First-principles data

Compound	Functional	n-type barrier height [eV]	p-type barrier height [eV]
Hf5Si3 on a SiGe(110) substrate	r²SCAN with HSE06 band edges	0.410	0.624